When the reaction O-[C3H9Si]* + InMe3 → O-InMe2* + [C3H9Si]Me (InMe3 = trimethylindium) at a full inhibitor layer of (dimethylamino)trimethylsilane (bound by SiMe3(NMe2) + H* → SiC3H9* + C2H7N; 2.8 per nm²) on amorphous SiO$_2$ film surface with an areal OH density of 4.1/nm² (A = 1.45 nm², P = 10 Pa) is calculated with transition-state theory on r2SCAN+rVV10 (remark: not checked against measurements; one patch of a glass that a learned potential made; the slab has a lower form; with estimated vibrations), the log10 of the frequency factor for reaction of the adsorbed molecule in s⁻¹ at 250 °C is 9.5 and the log10 k$_{fwd}$ (k$_{fwd}$ in s⁻¹, adsorbed reactant) at 250 °C is -11.0.